Calculations on neutral Se on the Pb site (Se_Pb) (next to 3 Se and 3 Te) in MgPb2SeTe2 in P3m1, no. 156 (24-atom host supercell) with hybrid DFT (HSE06) yield a calculated widest gap in the density of states around EF of 0.635 eV and a calculated HOMO-LUMO gap of 0.635 eV.